{"compound": "CoSi", "space_group": "P213", "method": "r2SCAN", "remark": "not checked against measurements", "area-normalised bulk conductance in the ballistic limit ([010] direction, 300 K) [×10¹⁵ S/m²]": 0.0657}
{"compound": "MoP", "space_group": "P-6m2", "method": "r2SCAN", "remark": "not checked against measurements", "area-normalised bulk conductance in the ballistic limit ([2-1-10] direction, 300 K) [×10¹⁵ S/m²]": 0.600}